TiTaO$_{4}$ [C2/m] by r2SCAN+rVV10 → net spin moment 0.17 μ_B/atom
K$_{2}$NaAs$_{7}$ [Cc] by r2SCAN → net spin moment 0.00 μ_B/atom
SbTeO5F [Imma] by r2SCAN → net spin moment 0.00 μ_B/atom
W$_{3}$NiB$_{3}$ [Cmcm] by r2SCAN → net spin moment 0.00 μ_B/atom
Fe$_{2}$NiBe$_{4}$Si$_{2}$ [Fddd] by r2SCAN → net spin moment 0.00 μ_B/atom
Na$_{3}$Nb$_{3}$Se$_{2}$S$_{4}$ [P-62m] by HSEsol → net spin moment 0.00 μ_B/atom
LiCuS [P-42m] by r2SCAN → net spin moment 0.00 μ_B/atom
Rb$_{3}$EuO$_{3}$ [C2/m] by r2SCAN (remark: the magnetic order is undecided) → net spin moment 0.86 μ_B/atom